DFT results

At the PBE level, Pb2F2ClBr (P4mm) (under uniaxial strain of +3% in the [100] direction) shows a c-axis length of 7.617 Å, a density ρ of 6.986 g cm⁻³, a ⟨dNN⟩ of 2.765 Å, a shortest Pb–neighbor distance in the first coordination shell of 2.521 Å, a largest Pb–ligand distance in the first coordination shell of 2.639 Å and a mean lateral strain ε_lat of -1.356 %.

At the PBEsol level, Cd2SeTe (R3m) (remark: doubtful) shows a c-axis length of 21.80 Å.

In the lab, unstrained WS2 (C7, P63/mmc) shows a = 3.16, c = 12.3 Å. In the lab, unstrained WS2 (hexagonal, P63/mmc) shows a density of 7.6 g/cm³ (298 K). At the PBE+D3(BJ) level, WS2 (P63/mmc) (+1% uniaxial strain along [11-20]) shows a c-axis length of 12.12 Å, a density ρ of 7.821 g cm⁻³, a ⟨dNN⟩ of 2.405 Å, a shortest S–neighbor distance in the first coordination shell of 2.405 Å, a largest S–ligand distance in the first coordination shell of 2.413 Å and a mean lateral strain ε_lat of -0.169 %.

According to PBEsol, Ba2RuPbO6 (P4/mmm) (under uniaxial strain of +2.4% in the [100] direction) has a c-axis length of 8.371 Å, a density ρ of 7.601 g cm⁻³, a ⟨dNN⟩ of 2.195 Å, a shortest Ba–neighbor distance in the first coordination shell of 2.864 Å, a largest Ba–ligand distance in the first coordination shell of 3.074 Å and a mean lateral strain ε_lat of -0.569 %.